Simulation summary

Task: estimate the r2SCAN meta-GGA result for Ca₇Ge₂N₉Nb [No. 11].
Answer: elastic constant (C44) 50.2 GPa, elastic constant (C55) 69.4 GPa, elastic constant (C66) 62.9 GPa, elastic constant (C15) -13.7 GPa, elastic constant (C25) 7.5 GPa and elastic constant (C35) -27.5 GPa

Q: What does r2SCAN meta-GGA give for MoO₃₃Ta₁₂ [No. 5]?
A: The elastic constant (C46) is 2.2 GPa.

Task: estimate the r2SCAN meta-GGA result for InS₄Sn₂ [No. 65].
Answer: mean Bader charge (In) 1.42 e, mean Bader charge (Sn) 1.22 e and mean Bader charge (S) -0.97 e

Task: estimate the r2SCAN meta-GGA result for In₃Mg₂Sn₃ [No. 47] (remark: metallic, and in good metals electrons carry most of the heat).
Answer: bulk over shear modulus 5.40, longitudinal sound speed 3.07 km/s, transverse sound speed 1.18 km/s, mean sound speed 1.34 km/s, Debye temperature 137 K and minimum lattice thermal conductivity 0.35 W/(m K)

Task: estimate the r2SCAN meta-GGA result for Ca₂Ge₄PtRh₃ [No. 115].
Answer: mean Bader charge (Ca) 1.43 e, mean Bader charge (Rh) -0.83 e, mean Bader charge (Pt) -0.94 e and mean Bader charge (Ge) 0.14 e

Q: What does r2SCAN meta-GGA give for Ag₈CaCu₄ [No. 139]?
A: The mean Bader basin volume (Ca) is 13.9 Å³, the mean Bader basin volume (Cu) is 13.5 Å³ and the mean Bader basin volume (Ag) is 18.5 Å³.

Task: estimate the r2SCAN meta-GGA result for La₅Ru [No. 12].
Answer: elastic constant (C11) 45.5 GPa, elastic constant (C12) 16.2 GPa, elastic constant (C13) 7.1 GPa, elastic constant (C22) 77.8 GPa, elastic constant (C23) 13.5 GPa and elastic constant (C33) 35.6 GPa

Task: estimate the r2SCAN+rVV10 result for BiSb₂Y₃ [No. 164].
Answer: interband ε2 (3 eV) 11 and interband ε2 (5 eV) 9.7